* thermal ALD of TiSi2 on Si-terminated C49-TiSi2(021) (axes a < c < b) from Ti(N(CH3)2)3Cp, then SiH3Cl, doses: 10 Pa for 2 s then 100 Pa for 10 s, with 5 s purges: a mean-field microkinetic model on rev-vdW-DF2 (worse than guessing on published processes) (remark: this model missed its lab check; the model has no sink for the precursor's carbon, so any that stays limits growth; saturation is unsure, as dense layers rebuild the surface; no growth of TiSi2, with solid SiC favoured; that may be false, as this functional puts deposition too far uphill) net GPC (Si, 200 °C) 0.00 atoms/nm², net GPC (Ti, 200 °C) 0.00 atoms/nm², net GPC (Si, 300 °C) 0.00 atoms/nm², net GPC (Ti, 300 °C) 0.00 atoms/nm², net GPC (Si, 400 °C) 0.00 atoms/nm², net GPC (Ti, 400 °C) 0.00 atoms/nm²
* thermal-mode ALD of Ti5Si3, step 1 TiCl4, step 2 SiH3CH3, on the Ti5Si3(0001) growth surface with both Si and Ti in the terminating layer, doses: 10 Pa for 2 s then 100 Pa for 10 s, with 5 s purges: a mean-field microkinetic model on optB88-vdW//rev-vdW-DF2 (worse than guessing on published processes) (remark: this model missed its lab check; saturation is unsure, as dense layers rebuild the surface; no growth of Ti5Si3; that may be false, as this functional puts deposition too far uphill) net GPC (Si, 100 °C) 0.00 atoms/nm², net GPC (Ti, 100 °C) 0.00 atoms/nm², net GPC (Si, 200 °C) 0.018 atoms/nm², net GPC (Ti, 200 °C) 0.00 atoms/nm²